When He in an interstitial position in Pt in Fm-3m (another low-energy configuration, He with 6 neighboring Pt, 1.97 Å from the closest Pt site of the perfect crystal) is calculated with r²SCAN (remark: run without spin, though r2SCAN would give the crystal moments), the smallest ħω of the three localized He modes in a rigid host lattice is 72 meV, the second-lowest of the three local vibrational mode energies of He (host atoms fixed) is 72 meV and the highest vibrational mode energy ħω of He (host atoms fixed) is 72 meV.
We ran r²SCAN on He bound to the Au vacancy in Al2Au in Fm-3m (He coordinated by 8 Al and 5 Au) and found that its smallest ħω of the three localized He modes in a rigid host lattice is 59 meV, its second-lowest of the three local vibrational mode energies of He (host atoms fixed) is 63 meV and its highest vibrational mode energy ħω of He (host atoms fixed) is 63 meV.